Simulation summary

Calculations on VZrSSe<sub>3</sub> in P3m1, #156 with PBE+D3(BJ) yield a theoretical density of 5.440 g/cm³, a mean nearest-neighbor separation of 2.545 Å, a lattice parameter a of 3.534 Å, a unit-cell parameter c of 11.60 Å and a mean Zr-site bond distance (CN = 6) of 2.593 Å.

With rev-vdW-DF2, we obtain for Sc<sub>2</sub>Ge<sub>2</sub>Te<sub>5</sub> in P3m1, #156 (ordered, space group P3m1, 14% unlike pairs) a theoretical density of 5.636 g/cm³ and a mean nearest-neighbor separation of 2.842 Å.

As measured, MoPt (phase not stated) has a density of 15.7 g/cm³ (approximate). Calculations on MoPt in P4/mmm, #123 with DFT-PBEsol yield a theoretical density of 16.22 g/cm³, a mean nearest-neighbor separation of 2.697 Å, a lattice parameter a of 2.697 Å, a unit-cell parameter c of 4.096 Å and a mean Pt-site bond distance (CN = 12) of 2.765 Å.

With DFT-PBE, we obtain for Ga<sub>2</sub>GeSiO<sub>7</sub> in Cm, #8 a theoretical density of 4.634 g/cm³, a mean nearest-neighbor separation of 1.729 Å, a lattice parameter a of 6.585 Å, a cell parameter along the b axis of 8.118 Å, a unit-cell parameter c of 4.996 Å and a ∠(a, c) of the conventional cell of 109.1 degrees.

With DFT-PBEsol, we obtain for CsInCl<sub>4</sub> in P4<sub>2</sub>/nmc, #137 a theoretical density of 2.894 g/cm³, a mean nearest-neighbor separation of 2.560 Å, a lattice parameter a of 7.159 Å, a unit-cell parameter c of 8.722 Å and a mean In-site bond distance (CN = 4) of 2.365 Å.

As measured, HfC (NaCl type, Fm-3m) has a density of 12.67 g/cm³ (X-ray density). Calculations on HfC in R3m, #160 with DFT-PBE yield a theoretical density of 9.944 g/cm³, a mean nearest-neighbor separation of 2.169 Å, a lattice parameter a of 3.623 Å, a unit-cell parameter c of 92.36 Å and a mean Hf-site bond distance (CN = 4) of 2.181 Å.

With DFT (LDA), we obtain for LiGe3P3 in Pmc21 a theoretical density of 3.917 g/cm³, a mean nearest-neighbor separation of 2.376 Å, a lattice parameter a of 3.579 Å, a cell parameter along the b axis of 7.656 Å, a unit-cell parameter c of 9.832 Å and a mean Li-site bond distance (CN = 6) of 2.724 Å.

Measurements on TiRh (Pm-3m) find a = 3.126 Å (CsCl type, 1273 K, X-ray diffraction). Measurements on TiRh (phase not stated) find a density of 8.31 g/cm³. Calculations on CsCl-type TiRh with DFT-PBE yield a theoretical density of 8.329 g/cm³, a mean nearest-neighbor separation of 2.693 Å, a lattice parameter a of 3.109 Å and a mean Rh-site bond distance (CN = 8) of 2.693 Å.